harmonic transition-state theory on rev-vdW-DF2 run on *CH3CH2CH → *CH3CH2C + *H over Rh(111) (remark: this method missed its lab check on barriers) finished: decadic logarithm of the forward rate coefficient in s⁻¹ at 200 °C = 13.0, decadic logarithm of the forward rate coefficient in s⁻¹ at 300 °C = 13.1, decadic logarithm of the forward rate coefficient in s⁻¹ at 400 °C = 13.1, log10 of the backward rate constant in site⁻¹ s⁻¹ at 300 °C and unit coverages = 6.0
hybrid DFT (HSE06) run on GaN, fluorine substituting for nitrogen (F_N), net charge +2 e finished: radial distance R of the 3 nearest Ga atoms from F = 2.18 Å, F–Ga bond-stretching force constant (3 nearest Ga neighbours) = -0.5 eV/Å², separation between fluorine and its 4th closest neighboring gallium atom = 2.30 Å, bond-stretching force constant k between F and its 4th closest Ga atom = -1.2 eV/Å²
PBEsol (partly with r2SCAN force constants) + T-matrix and Boltzmann transport run on GaAs, beryllium substituting for gallium (Be_Ga), N_defect = 1e20 cm^-3, charge state -1, free-carrier scattering omitted (remark: the same calculation in r2SCAN missed its lab check on dopants that give free carriers) finished: mean rate of pure mass-difference scattering of phonons by defects at 0.5 THz = 0.010 ns⁻¹, mean rate of pure mass-difference scattering of phonons by defects at 1 THz = 0.18 ns⁻¹, mean rate of pure mass-difference scattering of phonons by defects at 1.5 THz = 1.2 ns⁻¹, mean rate of pure mass-difference scattering of phonons by defects at 2 THz = 6.7 ns⁻¹, mean rate of pure mass-difference scattering of phonons by defects at 3 THz = 38 ns⁻¹, mean rate of pure mass-difference scattering of phonons by defects at 4 THz = 9.2 ns⁻¹
r2SCAN-D4//ωB97X-D3(BJ) run on reaction YHCl2(g) + e⁻ → YCl2⁻(g) + H(g) (remark: not checked against measurements) finished: thermodynamic threshold (T = 0 K) = 1.74 eV
HSE06 on r2SCAN geometries run on amorphous multicomponent oxide with In, Ga and Zn cations in a mole ratio of 4:1:1, O atom (bonded to 2 In and 1 Ga; 2.81 Å from the defect) at an O vacancy (charge 0; the missing O was bonded to 2 In and 2 Ga; nearest metals Ga at 1.5 Å, Ga at 1.7 Å, In at 2.3 Å, In at 2.4 Å and Ga at 3.4 Å) (remark: such values missed their lab check; a learned potential made the glass; the structure isn't a minimum in HSE06) finished: electric quadrupole coupling constant C_Q of the O-17 nucleus = 4.42 MHz
r2SCAN+rVV10 run on polar o-phase (Pca21) Hf0.5Zr0.5O2 (111) film with 5 layers of metal ions and vacuum on both sides, polar axis c, Hf and Zr in alternate planes, with 1 × (3 O replaced by 2 N) on each face per 45 Å² cell (remark: not checked against measurements) finished: E(parent bulk) − E(monoclinic P21/c bulk) = 38.7 meV per cation, vacuum level of the positively polarized surface relative to the negatively polarized surface = -1.29 eV, ionization energy shift with respect to the bare film (referenced to the bulk band edge, average of both faces) = -0.75 eV
PBEsol on HSE06 geometries run on β-Si3N4, tin substituting for silicon (Sn_Si), charge -1, spin 1/2, about Cs symmetry, nucleus: Si with 4 N at 1.69 to 1.77 Å, 3.0 Å from the atom with the most spin, mean of 2 alike (remark: this charge is never the stable one) finished: local spin population from Voronoi analysis = 0.007 electrons
RPBE ΔSCF on r2SCAN+rVV10 geometries run on adsorbate-free (111) surface of CoSi2 with Si/Co/Si as its top three atomic layers, N atom (bonded to 2 C and Zr, and to Si of the surface; one of 3 alike) of intact adsorbed Zr(NEtMe)4, areal coverage of 0.91 per square nanometer (remark: not checked against measurements) finished: core-level N 1s binding-energy shift (relative to N bonded to 2 C and Zr in gaseous Zr(NEtMe)4, after adding the adsorbate-free surface's work function) = 1.27 eV
ωB97X-D3(BJ) run on gas-phase adduct of NbCl5 with H2O2 preceding protonolysis to Nb(OOH)Cl4 and HCl, multiplicity = 1 finished: r(Nb–Cl) of the scissile bond = 2.36 Å, Mayer bond order for the niobium–chlorine bond that undergoes cleavage in the reaction = 1.01, r(H–O) of the scissile bond = 0.98 Å, Mayer bond order for the hydrogen–oxygen bond that undergoes cleavage in the reaction = 0.93, Nb–O distance (bond formed in the reaction) = 2.36 Å, niobium-oxygen bond order from Mayer analysis for the bond that the reaction forms = 0.34
hybrid DFT (HSE06) run on 4H-SiC, fluorine substituting for carbon (F_C), 4H polytype, charge +2, spin 1/2, on the quasi-cubic site of C, about Cs symmetry, nucleus: Si with 4 C at 1.88 to 1.89 Å, 3.14 Å from the atom with the most spin (remark: this charge is never the stable one) finished: local spin population from Voronoi analysis = 0.018 electrons, integrated s spin density inside the atomic PAW sphere = 0.011 electrons, local p-channel spin population (PAW-sphere projection) = 0.002 electrons, d-orbital spin population in the atom's PAW sphere = 0.001 electrons
r2SCAN+SOC + Boltzmann transport with a constant mean free path run on PbTa3S6 (P63/mcm, no. 193), r2SCAN-optimized geometry (remark: not checked against measurements) finished: relative resistivity change in a transverse magnetic field (orbital effect, averaged over three axes, B times mean free path of 100 T nm) = 2.3 %, relative resistivity change in a transverse magnetic field (orbital effect, averaged over three axes, B times mean free path of 1000 T nm) = 67 %, three-axis-averaged longitudinal orbital magnetoresistance at Bλ = 100 T·nm = 0.055 %, three-axis-averaged longitudinal orbital magnetoresistance at Bλ = 1000 T·nm = 0.53 %
hybrid DFT (HSE06) run on near-interface Si_In after H addition in a stack of amorphous Al2O3 on (001)-oriented bixbyite In2O3, site in bixbyite In2O3, depth 3.7 Å, origin at interface 1 (remark: one site in one model; not checked against measurements) finished: energy change on passivation, with atoms drawn from or returned to molecular H2 and the Fermi energy at the bandgap center of bixbyite-phase In2O3 (negative if energy is released) = -1.78 eV
DFT (r2SCAN) run on m-HfO2, fluorine-fluorine pair (F_O–F_O), defect charge 0, O site with CN = 3, host d(O–Hf) = 2.04–2.14 Å (remark: such values missed their lab check) finished: initial-state O 1s core-level binding-energy shift relative to the perfect crystal (single atom 2.4 Å from the defect center, lower value of the 2 inequivalent sites at that distance) = 0.10 eV, initial-state O 1s core-level shift (CLS, binding-energy scale) from pristine bulk for one atom in the shell 2.4 Å from the defect center, higher in value of the shell's 2 site classes = 0.23 eV, initial-state O 1s core-level shift ΔE_B with respect to the perfect crystal for the atom at 2.7 Å from the defect centre = -0.05 eV, initial-state O 1s core-level shift ΔE_B with respect to the perfect crystal for the atom at 3.0 Å from the defect centre = 0.05 eV, initial-state O 1s core-level binding-energy shift relative to the perfect crystal (single atom 3.2 Å from the defect center, lower value of the 2 inequivalent sites at that distance) = -0.10 eV, initial-state O 1s core-level shift (CLS, binding-energy scale) from pristine bulk for one atom in the shell 3.2 Å from the defect center, higher in value of the shell's 2 site classes = 0.27 eV
LC-ωPBE-D3(BJ)/SMD//B3LYP-D4 run on HF-induced Si–O bond scission in Si(CH3)(OH)2–OSi(OH)3 (low-k OSG cluster model) in water, 3 additional explicit waters, etchant concentration 1 mol/L, associative mechanism, alternative to the lowest-energy path located (remark: this method missed its lab check) finished: Δ‡G at 25 °C (greatest increase from the reactants or any preceding local minimum) = 78.3 kJ/mol
RPBE run on atomic S adsorbed on Ru(0001), with a quarter layer of O in hcp hollows (2×2), surface concentration 0.99E14 cm-2 (remark: not checked against measurements) finished: E_ads (negative for stable adsorption) = -4.75 eV
HSE06-D3(BJ)//r2SCAN+rVV10 run on hydroxylated α-cristobalite SiO2(101) (4.9 OH/nm², single silanols), etch step (*O)2Si(OH)2 + H2O(g) + NH3(g) → (*O)Si(OH)3 + *OH + NH3(g) (H2O breaking the Si-O back bond, with NH3 as the proton's relay; once the site has reacted with 1 H2O), periodic slab with a lateral area of 1.63 nm² (remark: r2SCAN+rVV10 missed its lab check on barriers; a higher saddle may lie on the way; the saddle covers only a later part of the step; the saddle covers only part of the step) finished: ΔE‡_rev (adsorbed products → TS) = 0.50 eV